r2SCAN run on zinc-blende GaAs [F-43m], substitutional Ag on the Ga site, defect charge of -2 finished: distance of the silver atom from its nominal lattice position = 0.00 Å
r2SCAN run on 3C-SiC [F-43m], substitutional Ag on the Si site, uncharged, 3 unpaired e⁻ finished: distance of the silver atom from its nominal lattice position = 0.00 Å